Within HSE06 hybrid DFT, sodium hexafluorotantalate in Fm-3m, No. 225 is found to have a calculated electronic band gap of 8.60 eV.
K2AlH5 in P4/mmm was studied in r²SCAN+D3(BJ), where its calculated minimum vertical band gap equals 3.173 eV.
Within HSE06 hybrid DFT, BrCl3In2Se in Fmm2, No. 42 is found to have a formation energy from the elements of -0.55 eV atom⁻¹.
Within optPBE-vdW, Al6Ir4NbTa in I4/mmm, No. 139 is found to have a volume of 14.9 Å^3/atom.
Within DFT (PBEsol), Ba2O6ScTa in Amm2, No. 38 (remark: doubtful: two programs disagree under PBEsol) is found to have a conduction-band effective mass of 0.54 m0.
GeS4SrZn in I-4, No. 82 was studied in DFT (PBEsol), where its C13 equals 24.76 GPa, its C33 equals 50.70 GPa, its C44 equals 21.34 GPa, its Hill-averaged Poisson ratio equals 0.256, its longitudinal sound speed in the polycrystalline material equals 4.209 km s⁻¹ and its transverse acoustic velocity vT in polycrystalline form equals 2.412 km s⁻¹.
CaCs2MgSb2 in P-4m2, No. 115 (keeping the Cs2CaMgBi2 lattice) was studied in HSE06 hybrid DFT, where its calculated minimum vertical band gap equals 1.700 eV.
Within r2SCAN meta-GGA, Ca3Ag2 in Immm is found to have a calculated electronic band gap of 0.00 eV.
Ge4MnTi7 in C2/m, No. 12 (biaxial ε∥ = -0.8%, (001) plane) was studied in DFT (PBEsol) (remark: without LO-TO splitting), where its highest Γ-point phonon frequency equals 368 1/cm.
Br6InY in C2, No. 5 was studied in SCAN+rVV10, where its formation energy referenced to the C2/m phases of InBr3 and YBr3 equals 12.44 meV per atom.
Within HSE06 hybrid DFT, α-tin in Fd-3m, No. 227 (uniaxial strain ε = -2% along [110]) (remark: doubtful) is found to have a calculated minimum vertical band gap of 0.255 eV. When unstrained Sn (α (gray tin), Fd-3m) is measured, the band gap is 0.0 eV (zero-gap).
Cr4MgMnSe8 in F-43m, No. 216 was studied in B3PW91, where its calculated electronic band gap equals 1.64 eV.